Calculated properties

With DFT-r2SCAN, we obtain for Al2Au2Zn (010) (Pmmn) (6.5 Å thick film) (remark: doubtful) a work function φ of 4.51 eV.
Calculations on Mo6TaTi2 (001) (C2/m) (8.2 Å thick film) with HISS yield a work function φ of 3.74 eV.
With WC, we obtain for Pt8W (001) (I4/mmm) (7.8 Å thick film) a work function φ of 5.35 eV.
Calculations on Al3CrLa2 (10-10) (P6_3/mmc) (9.9 Å thick film) with r2SCAN+rVV10 yield a work function φ of 2.86 eV.